{"compound": "amorphous InGaZnO4", "system": "O atom (bonded to 1 Ga and 2 Zn; 1.70 Å from the defect) at interstitial H (charge +1; as a hydroxyl; nearest metals Ga at 2.4 Å, Zn at 2.6 Å, Ga at 2.6 Å, Ga at 3.1 Å and Zn at 3.1 Å)", "method": "LAK on r2SCAN geometries", "remark": "such values missed their lab check; a learned potential made the glass; the sign means little, as η is near 1", "oxygen-17 quadrupolar coupling C_Q [MHz]": 3.19}